Simulation summary

[r2SCAN+rVV10//rev-vdW-DF2] CH₃I(a) → CH₃(a) + I(a) on the Rh(111) facet (remark: not checked against measurements; the slab's lower magnetic state isn't used): reaction energy for separately adsorbed reactants and products = -1.64 eV
[PBEsol with a finer k-mesh on r2SCAN+rVV10 geometries] a shorted capacitor of wurtzite AlN (0001) between Al(110) electrodes, 8 cation planes thick, fcc Al strained to fit the film, abrupt single-domain model (remark: the same calculation in r2SCAN+rVV10 missed its lab check; includes any change in the interface's bonding): change in the interfacial barrier EC − EF on ferroelectric switching (P away from minus toward the electrode) = -0.04 eV
[scalar-relativistic r2SCAN] pair of neutral Tc and Lu atoms in vacuum, lowest-lying electronic state obtained: relative energy E_rel of the second-lowest vs. the lowest electronic configuration found at 0.35 Å = 0.01 eV, relative energy E_rel of the second-lowest vs. the lowest electronic configuration found at 0.4 Å = 0.44 eV, relative energy E_rel of the second-lowest vs. the lowest electronic configuration found at 1.5 Å = 0.99 eV, relative energy E_rel of the second-lowest vs. the lowest electronic configuration found at 1.6 Å = 0.31 eV, relative energy E_rel of the second-lowest vs. the lowest electronic configuration found at 1.8 Å = 0.75 eV, relative energy E_rel of the second-lowest vs. the lowest electronic configuration found at 2 Å = 0.21 eV
[GGA-PBEsol] Ge, C at an interstitial site (Cᵢ), at the measured lattice, charge 0, Cs symmetry, local vibrational mode: the highest of 3, mainly a stretch of Ge-C (remark: the ground state's spin is unsure): harmonic frequency calculated in the 64-atom host supercell with one k-point = 728 1/cm
[r2SCAN on r2SCAN+rVV10 geometries] TiN(100) (clean surface), Cl atom (bonded to Ti of the surface) of adsorbed atomic Cl, 0.86 nm⁻² coverage: ground-state partial charge on Cl from Bader analysis = -0.71 e, Bader charge on Cl in the core-hole state, including the charge of the hole = -0.02 e, adsorbate's uptake of Bader electrons in response to core ionisation (overstates the charge transfer) = 0.31
[LDA] SrTiO₃ perovskite (2 Nd_Sr + 1 Sr vacancy per 4 f.u.), lowest-energy configuration found, relaxed to zero stress, space group Cm (remark: not checked against measurements; 4f levels left out): calculated bandgap energy = 2.25 eV
[ωB97M-V//PBE0-D3(BJ)] gas-phase reaction Al(CH3CH(CH2)CH3)I2 → Al(CH3CHCH2)I2 + CH3 (remark: not checked against measurements): 298 K enthalpy of reaction = 328.5 kJ/mol
[r²SCAN] a-InGaZnO (In:Ga:Zn = 5:1:3), O atom (bonded to 2 In and 1 Zn; 1.66 Å from the defect) at interstitial H (charge -1; as a hydroxyl; nearest metals Zn at 2.7 Å, In at 2.8 Å, In at 2.8 Å, In at 2.8 Å and Zn at 2.9 Å) (remark: not checked against measurements; a learned potential made the glass; it may ionize in a larger cell; metals trap two of the electrons, and in HSE06 such forms are almost never as stable as charge +1; includes a lasting rearrangement of the glass; without the cell's charged background, about 0.2 eV higher per unit of positive charge; with the core hole its sign may differ): O 1s XPS binding energy shift (initial-state approximation) referenced to the mean of all O sites in the defect-free film = -0.26 eV, change in the atom's initial-state O 1s binding energy on introducing the defect = 0.30 eV
[harmonic transition-state theory on r2SCAN+rVV10//rev-vdW-DF2] reaction Ru(EtCp)2* + H* → Ru(EtCp)* + EtCpH* on Al-terminated RuAl(100), EtCpH: 1-ethylcyclopentadiene (remark: the same calculation in rev-vdW-DF2 missed its lab check on barriers; only an estimate, as no saddle converged): log10 of the forward rate constant in s⁻¹ at 200 °C, per site at unit coverages = -11.6, log10 of the forward rate constant in s⁻¹ at 300 °C, per site at unit coverages = -7.4, log10 of the forward rate constant in s⁻¹ at 400 °C, per site at unit coverages = -4.5, log10 of the reverse rate coefficient in s⁻¹ per surface site at 300 °C, for unit coverages of the reacting species = -20.1
[r2SCAN+rVV10] clean Co(0001), reaction HfCl4 → HfCl3* + Cl* (dissociative adsorption), 0.84 nm² supercell: zero-point vibrational contribution to the activation energy out of the adsorbed precursor state = 0.00 eV, difference in zero-point energy between the transition state and the separated reactants = 0.00 eV, zero-point vibrational energy (ZPVE) correction to the adsorption energy of the reactant before it reacts = 0.00 eV, zero-point vibrational energy (ZPVE) correction to the reaction energy of the product relative to the separated reactants = 0.01 eV
[r2SCAN-D4//ωB97X-D3(BJ)] gas-phase ligand exchange MoH2Cp2 + BCl3 → MoHCp2Cl + BHCl2 (remark: not checked against measurements): H(products) − H(reactants) at 298 K = 14.1 kJ/mol
[r²SCAN] amorphous InGaZnO₄ quenched at 270 K/ps, In atom (neighbours O at 2.13, 2.15, 2.19 and 2.21 Å; nearest metal Zn at 3.01 Å; 1.92 Å from the defect) with the most spin in its sphere at an O vacancy (charge +1; the missing O was bonded to 1 In and 2 Zn; nearest metals Zn at 1.7 Å, In at 1.9 Å, Zn at 2.3 Å, In at 3.3 Å and Zn at 3.3 Å) (remark: a learned potential made the glass; it may ionize in a larger cell; this form is never the stable one in HSE06): spin-up minus spin-down s-electron count in the atomic PAW sphere = 0.122 electrons, atomic p spin population (PAW sphere) = 0.070 electrons, net spin of d character in the atom's projector augmented-wave sphere = 0.007 electrons
[PBEsol (partly with r2SCAN force constants) + T-matrix and Boltzmann transport] GaP, Ti replacing Ga (Ti_Ga), q = +1, no scattering by free electrons or holes (remark: the same calculation in r2SCAN missed its lab check on dopants that give free carriers; the defect's scattering is probably a little low; from a small supercell, whose images affect the defect strongly): defect concentration for a 10% reduction in lattice thermal conductivity at 300 K = 4.3e+18 cm⁻³, defect concentration for a 50% reduction in lattice thermal conductivity at 300 K = 6.3e+19 cm⁻³
[r2SCAN ΔSCF on r2SCAN+rVV10 geometries] clean Ir(111), C atom (bonded to 2 C and N, and to Ir of the surface) of intact adsorbed aniline, 0.98 nm⁻² coverage (remark: its lab check passed, but had no case like this): C 1s BE (vs. EF, one-point calibration to experiment) = 285.75 eV
[GGA-PBEsol] polar orthorhombic (Pca21) Hf0.5Zr0.5O2 with Sm on 12.5% of the cation sites and compensating vacancies on 3.12% of the O sites, stress-free, one quasi-random Hf14Zr14Sm4O62 cell (remark: not checked against measurements; the polar phase is strongly distorted): lattice parameter a = 5.218 Å, b-axis lattice constant = 5.102 Å, lattice constant c = 5.136 Å
[B3LYP-D4/C-PCM] seventh transition state in the aqueous cleavage of the Si-N bond of Si(OSiH3)(NH2)2-NHSiH3 (a cluster model of silicon oxynitride) by water (helped by H3PO4), 3 further explicit waters, etchant at 1 mol/L, associative path; at this point: H transfer: Si–N distance to the leaving group = 1.963 Å, imag. freq. (abs. value) = 652 1/cm
[GGA-PBEsol] the (10-12)[1-210] symmetric tilt grain boundary in hcp Ru, pulled along its normal at 0 K with the lateral lattice held, 32-site bicrystal 2.7 Å across at its narrowest with boundaries 13 Å apart, 450 eV cutoff (remark: not checked against measurements; usually a few % past an instability): ideal tensile strength (maximum normal stress) = 40.6 GPa
[HSE06 ΔSCF on r2SCAN geometries] a-InGaZnO (In:Ga:Zn = 1:1:2), Ga atom (neighbours O at 1.82, 1.82, 1.83 and 1.90 Å; nearest metal In at 2.90 Å), undefected host, quenched structure no. 4 (remark: not checked against measurements; a learned potential made the glass): Ga 2p core-level shift (CLS) from the mean Ga binding energy in the pristine film = -0.33 eV
[optB88-vdW//rev-vdW-DF2] reaction Ta((CH3)3CNH)(NH2)* → Ta((CH3)3CNH)(NH)* + H* on N-terminated ε-TaN(10-11) (remark: this method puts whole depositions too far uphill): reaction energy for separately adsorbed reactants and products = -0.97 eV
[transition-state theory on ωB97M-V//r2SCAN+rVV10] amorphous HfO₂ with 6.7 OH/nm², reaction O-H* + Ru(PhEt)(Et-chd) → O-Ru(Et-chd)(PhEt·H)* (Ru(PhEt)(Et-chd) = (1-ethyl-1,4-cyclohexadiene)(ethylbenzene)ruthenium), 1.19 nm² supercell, gas pressure 10 Pa (remark: r2SCAN+rVV10 missed its lab check on sticking probabilities; a lower path may exist; crowded by its periodic images; one patch of a glass that a learned potential made; with estimated vibrations): log10[k(250 °C)/s⁻¹] for the adsorbed precursor state reacting = -10.4
[transition-state theory on ωB97M-V//r2SCAN+rVV10 with a CCSD(T) cluster correction] hydroxylated (101) surface of α-cristobalite SiO₂, 4.9 OH nm⁻², all single silanols, reaction O-InMe2* + NH3 → O-InMe(NH2)* + CH4 (co-reactant's ligand exchange; following O-H* + InMe3 → O-InMe2* + CH4; the grafted In is bonded to one O and one OH of the surface), 1.63 nm² supercell (remark: r2SCAN+rVV10 missed its lab check on barriers): common logarithm of the rate constant in s⁻¹ for the adsorbed reactant to cross the barrier at 400 °C = 2.6
[HSE] Te-site Cl in free-standing GaTe single layer (remark: such sites, shapes and spins missed their lab check): net magnetic moment from spin at q = -1 = 0.0 μ_B, Cl–Ga bond length to the nearest neighbor (q = -1) = 2.26 Å, net Bader charge of Cl in the -1 charge state = -0.68 e
[r²SCAN] PdSi [Pnma], slip on (101) with slip vector [010], 1.55 Å gap between the atomic planes sheared past each other, unit cell with b < a < c: slip vector magnitude = 3.446 Å
[r2SCAN ΔSCF] a-InGaZnO (In:Ga:Zn = 10:1:1), O atom (neighbours In at 2.07 Å (which has 5 O), In at 2.14 Å (6 O), In at 2.15 Å (5 O), In at 2.19 Å (6 O)), undefected host, quenched structure no. 1 (remark: not checked against measurements; a learned potential made the glass): O 1s core-level shift (CLS) from the mean O binding energy in the pristine film = -0.07 eV
[GGA-PBEsol] Pca21-phase HfO₂ in which Zr fills adjacent cation planes normal to a in turn, on 50% of the cation sites, polarization flipped uniformly in a stress-free Hf₁₆Zr₁₆O₆₄ cell, Pbcm route with oxygen moving to the other side of the cation planes (remark: not checked against measurements): barrier height for polarization switching = 152.4 meV per formula unit, ΔE between final and initial polarization states, E_final − E_initial, with dopants kept on their original sites = 0.0 meV per formula unit, half of the polarisation reversal 2P_s along the c-axis = 66.8 μC/cm²
[optB88-vdW//rev-vdW-DF2] HI adsorbed on the Mo(110) surface precovered with 6.2 × 10^14 Br atoms/cm², supercell area of 1.12 nm² (remark: the same calculation in rev-vdW-DF2 missed its lab check on clean surfaces; an adsorbed state may be short-lived): E_ads − E_ads(clean surface), positive if weaker = 0.26 eV
[r2SCAN ΔSCF on r2SCAN+rVV10 geometries] NiAl(110) (clean surface), C atom (bonded to O and 2 C, and to Ni of the surface) of intact adsorbed acetone, 1.08 nm⁻² coverage (remark: its lab check passed, but had no case like this): C 1s BE (vs. EF, one-point calibration to experiment) = 284.82 eV
[DD-PBE0 on HSE06 geometries] alpha-Al₂O₃ [R-3c], C replacing O (C_O), spin-1 center in the 0 charge state, symmetry close to C2: N↑ − N↓ summed over all Al atoms = 0.20 electrons, N↑ − N↓ summed over all C atoms = 1.45 electrons, N↑ − N↓ summed over all O atoms = 0.35 electrons
[r2SCAN+rVV10] unsupported 5-cation-layer ZrO₂ (-111) slab cleaved from the monoclinic P21/c phase, after in-plane lattice relaxation, areas referred to the as-cut slab, bare surfaces (remark: not checked against measurements): lower principal in-plane strain from the bulk's lattice (positive if tensile) = -1.46 %, higher principal in-plane strain from the bulk's lattice (positive if tensile) = -0.32 %, energy gained by relaxing the in-plane lattice = 8.2 meV per cation
[LAK on r2SCAN geometries] a-InGaZnO (In:Ga:Zn = 1:4:1), O atom (neighbours Ga at 1.89 Å (which has 3 O), In at 2.15 Å (5 O), In at 2.15 Å (5 O), Ga at 2.25 Å (5 O); 2.53 Å from the defect) at an O vacancy (charge +1; the missing O was bonded to 1 In and 2 Ga; nearest metals Ga at 1.7 Å, In at 2.2 Å, Ga at 2.7 Å, In at 3.4 Å and Ga at 3.4 Å) (remark: a learned potential made the glass; this form is never the stable one in HSE06): spin-up minus spin-down s-electron count in the atomic PAW sphere = 0.009 electrons, atomic p spin population (PAW sphere) = 0.063 electrons
[r2SCAN+SOC] Heusler LiIrGa₂, relaxed using the r2SCAN functional: ρ₀λ product (constant mean free path approximation) = 8.67 ×10⁻¹⁶ Ω m²
[rev-vdW-DF2 with HSE06 band edges] Si, O at an interstitial site (Oᵢ), Δμi = 0 for all elements, relative to the elemental phases (remark: a lower state may be missing; not checked against measurements): energy of defect formation with the Fermi level at the gap centre = -2.59 eV, favored charge state for the Fermi level at the gap center = 0.00 e